First-principles data

crystal  symmetry  case  functional  remark  result  experimental value
WCl4  #12  neutral Vac_Cl (site 2 of 3), in the chlorine-rich limit, using a cell of 40 atoms  PBEsol  doubtful: it includes the strain energy of another functional's geometry  E_form 3.14 eV  -
SnPd(10-10) surface  #194  slab thickness = 3.5 Å  PBEsol  -  surface energy σ 1.05 J m⁻²  -
Cu2Pd3W  #123  -  r2SCAN  -  E_form -0.06 eV/atom  -
V3TaO10  #115  N_O (next to 1 V), 5% N substitution  HSE06+D3(BJ)  -  computed largest spacing between adjacent energy levels near the Fermi level 2.108 eV; computed E_gap (HOMO-LUMO) 2.108 eV; net magnetic moment of the simulation cell (spin only) 1 μB; maximum site-projected spin moment 0.577 μB  -
Ag3In4Sn  P3m1  neutral In-on-Sn antisite, 32-atom cell, from the pure elements  PBEsol  -  E_form -0.05 eV  -
CrKSeTe  #160  neutral H_i, 28-atom host supercell  r2SCAN  -  largest host-atom relaxation distance 0.259 angstrom  -
AuCuB2S4  #1  -  LDA  -  computed band gap 1.00 eV  -
Al2YInN4  #156  neutral Vac_Y, 32-atom supercell, +3% in-plane biaxial strain, (0001)-oriented in the ordered crystal's frame  PBEsol  -  mean outward NN displacement Δr around the defect 0.265 angstrom; largest host-atom relaxation distance 1.098 angstrom  -
Bi2SrO6  #162  -  HSE06  -  computed largest spacing between adjacent energy levels near the Fermi level 2.760 eV; computed E_gap (HOMO-LUMO) 2.760 eV  optical gap = 2.0 eV (diffuse reflectance)
CuKS  #62  I_S, site fraction 1/8  PET-OMat-S (machine-learned potential)  -  substitution energy 1.35 eV  -
MnZrBa2O6  #225  -  HSE06  not the ground state  VRH Poisson's ratio 0.233; polycrystalline longitudinal elastic wave velocity v_l 7.032 km/s; polycrystalline shear wave velocity 4.148 km/s; Debye temperature (elastic) 581.6 K  -
Rb2Se5(010) surface  #12  slab thickness = 21.2 Å  MGGAC  -  computed minimum direct energy gap 1.449 eV  -
TaW4Al6  Amm2  -  PBEsol  -  near-Fermi-level density of states (DOS, window half-width ≈ 0.4 eV) 0.511 states/eV per atom  -
PdTa(100) surface  #129  slab thickness = 4.9 Å  PBEsol  -  near-Fermi-level density of states (DOS, window half-width ≈ 0.2 eV) 1.004 states/eV per atom  -
Ag3Pt  -  film, in (11-20) orientation,, parent-cubic {110} orientation, with a thickness of about 8 Å  MS1  doubtful  near-Fermi-level density of states (DOS, window half-width ≈ 0.2 eV) 0.390 states/eV per atom  -
Cu2UP2  #164  -  PBEsol  -  a 3.845 angstrom; cell length c 6.311 angstrom; density 8.778 g/cm3; mean distance to the closest neighbouring atom 2.411 angstrom; minimum distance between any two atoms 2.326 angstrom  -